Calculated properties

formula, symmetry, theory, remark, ΔE_mix vs. P3m1 Ga4TeSe3 and P3m1 Ga4TeS3 [meV atom⁻¹]
ordered GaTe0.25Se0.375S0.375, #156, PET-OMat-S+D3(BJ) (machine-learned potential), doubtful: the cell and its end members may not have kept one structure, 6.031